| Compound | Space group | System | Functional | Remark | Result |
|---|---|---|---|---|---|
| ruthenium | - | +1.6% (0001) biaxial strain, out-of-plane dimension fixed | MS-PBEl | - | density of states within about 0.2 eV of the Fermi level 0.786 states/eV per atom; mean Fermi velocity 6.781 10⁵ m/s; energy relative to the unstrained cell 16.33 meV/atom; mean in-plane stress, positive in tension 12.01 GPa |
| Cs2NaZnF6 | Fm-3m | (111) plane strained biaxially by -0.5% | DFT (r2SCAN) | doubtful: the average over energy may be far from the value at the Fermi level itself, and can even change the other way | density of states within about 0.2 eV of the Fermi level 0.907 states/eV per atom |